Computed values

## SrAu3 (space group R-3m), (11-20) surface, 9.3 Å film
r2SCAN results
remark: doubtful
workfunction: 4.20 eV

## Ca2HgI4 (space group R-3m, #166), 2D form, 2 monolayers
HISS+SOC results
calculated bandgap energy: 4.13 eV

## VW3Se8 (space group Pmm2), neutral W vacancy (site 1 of 3), 24-atom cell, from the pure elements
MACE-MPA-0 (machine-learned potential) results
remark: doubtful: it includes the strain energy of another functional's geometry
formation enthalpy: 2.90 eV

## AsCuF5 (space group C2/c, #15), 2D form, 2 monolayers
r2SCAN+D4 results
remark: not the ground state; doubtful
effective mass of electrons: 1.55 m0

## S8Sn3Ti (space group P2/m, #10), 2D form, 1 ML
LDA results
orientationally averaged effective hole mass (harmonic average): 0.290 m0

## Ge2PbSr2(100) surface (space group Cmmm, #65), 8.1 Å thick
v2-sregTM results
mean density of states in a window of roughly ±0.2 eV centred on E_F: 0.724 states/eV per atom

## Ag8Au2In(001) surface (space group C2/m, #12), 12.5 Å thick
AM05 results
workfunction: 4.09 eV

## WMo3Se8 (space group Imm2), neutral Mo interstitial, 24-atom cell, from the pure elements
HSE06 results
remark: doubtful: it includes the strain energy of another functional's geometry
formation enthalpy: 3.45 eV